According to PET-OMat-S (machine-learned potential), a (0001) slab of C2 V3 (R-3c) (thickness t = 4.6 Å) has an E_surf of 3.04 J m-2. At the BEEF-vdW level, the (010) surface of Ag2SbF8 (C2/m) (7.7 Å film) (remark: doubtful: it includes the strain energy of another functional's geometry) shows an E_surf of 0.15 J m-2. According to PBEsol, a (100) slab of ordered Hf0.5Zr0.5TaSi (I4mm) (thickness t = 5.7 Å) has an E_surf of 2.64 J m-2. According to r2SCAN+SOC, a (110) slab of In1 Pt1 Y2 (P4/mmm) (thickness t = 7.5 Å) has an E_surf of 1.03 J m-2. According to CHGNet 0.3.0 (machine-learned potential), the (11-20) surface of AgRu (R-3m) (8.1 Å film) has an E_surf of 0.94 J m-2. At the CHGNet 0.3.0 (machine-learned potential) level, a (11-20) slab of Be1 Se2 Te1 Zn2 (P3m1) (thickness t = 6.0 Å) shows an E_surf of 0.27 J m-2. According to N12, a (10-10) slab of Au3 Co2 Hf3 (P-62m) (thickness t = 12.0 Å) (remark: doubtful: it includes the strain energy of another functional's geometry) has an E_surf of 2.40 J m-2. At the r²SCAN level, a (11-20) slab of Ag2 Ge2 La1 Sr1 (P-3m1) (thickness t = 4.5 Å) shows an E_surf of 1.00 J m-2. At the PBEsol level, a (101) slab of Ga2 Ti1 Zr2 (P4/mbm) (thickness t = 6.6 Å) shows an E_surf of 2.08 J m-2. According to HSE06, a (110) slab of Bi4 Sc5 Te1 (I4/m) (thickness t = 13.2 Å) (remark: doubtful: it includes the strain energy of another functional's geometry) has an E_surf of 0.78 J m-2. According to PBEsol, the (110) surface of TaSi2C3 (Cmc21) (9.8 Å film) has an E_surf of 2.54 J m-2. At the rev-vdW-DF2 level, a (110) slab of Ba1 F6 Si1 (Fm-3m) (thickness t = 9.0 Å) shows an E_surf of 0.56 J m-2. According to r2SCAN+rVV10, a (11-20) slab of Te1 Zn1 (P6422) (thickness t = 11.4 Å) has an E_surf of 0.54 J m-2. Experimentally, Te1 Zn1 (F-43m) has a surface energy of 0.56 J/m² ((110) face, fracture energy, fracture experiments). At the PBEsol level, a (0001) slab of Al4 Ir3 (R-3m) (thickness t = 6.7 Å) shows an E_surf of 1.73 J m-2. At the r²SCAN level, a (010) slab of Bi2 Fe1 Hf1 O6 (P21/c) (thickness t = 12.0 Å) shows an E_surf of 0.79 J m-2. According to LDA, the (100) surface of Ag3PSe4 (Pmn21) (15.7 Å film) (remark: doubtful: it includes the strain energy of another functional's geometry) has an E_surf of 0.43 J m-2.